Within r²SCAN+rVV10, monoclinic Bi2GeS5 (No. 14) is found to have a theoretical band gap of 1.98 eV.